Computed values

| Crystal | System | Theory | Remark | Ground-state Bader charge of Pd [e] | Q_Bader of Pd (final state, incl. core-hole charge) [e] |
|---|---|---|---|---|---|
| Pd(111) (clean surface) | surface Pd atom (bonded to H and 9 Pd; level with the adsorbate-free surface's top heavy atom; one of 3 alike) beside reacted SiHMe3 (split into C3H9Si (on Pd) and H (on Pd)), adsorption density 0.95 nm⁻² | r²SCAN on r²SCAN+rVV10 geometries | other products may be lower | 0.00 | 0.19 |